First-principles data

α-cristobalite SiO₂(101) surface with 4.9 single silanol groups per nm², band of the torsion of OH bonded to Hf (one mode per cell) at the reacting site after the step O-HfCl(OH)2* + H2O → O-Hf(OH)3* + HCl (earlier: HfCl4 binds at O-H and loses Cl as HCl, then H2O replaces the grafted group's Cl with OH, releasing HCl (twice)), 1.6 nm² cell by DFT-PBEsol (remark: not checked against measurements; the product may have lower forms; less sure, as it couples to atoms that were held; rough, from few k-points) -> infrared intensity (per cell, summed over both in-plane directions) 30 km/mol
silicon carbodiimide nitride (Si₂CN₄) in Aea2, Ru-for-C substitution (RuC), with chemical potentials relative to the elements of 0 eV for Ru and 0 eV for C by r2SCAN with HSE06 band edges (remark: the host itself is unstable; the chemical potentials are unsure; not converged with the cell's size; not checked against measurements) -> formation energy with Fermi level at valence band top (charge +2) 2.67 eV, formation energy with Fermi level at valence band top (charge +1) 3.02 eV, formation energy with Fermi level at valence band top (charge 0) 5.11 eV, formation energy with Fermi level at valence band top (charge -1) 7.82 eV, formation energy with Fermi level at valence band top (charge -2) 12.07 eV, formation energy with Fermi level in mid gap 4.93 eV
the reaction AlH(CH3)2F* → AlH(CH3)F* + CH3* on Al/Ru-terminated RuAl(110) by r2SCAN+rVV10//rev-vdW-DF2 (remark: the same calculation in rev-vdW-DF2 missed its lab check; the slab's lower magnetic state isn't used) -> activation barrier from the adsorbed reactant 0.28 eV
the reaction (EtCp)* → cyclo[C(CHCH3)CHCHCHCH]* + H* on Ni/Si-terminated NiSi(010) (axes b < a < c) by harmonic transition-state theory on rev-vdW-DF2 (remark: this method missed its lab check on barriers) -> log10 of the forward rate constant in s⁻¹ (200 °C) 7.2, log10 of the forward rate constant in s⁻¹ (300 °C) 8.3, log10 of the forward rate constant in s⁻¹ (400 °C) 9.1, log10 of the backward rate constant in s⁻¹ (300 °C, per site at unit coverages) 3.3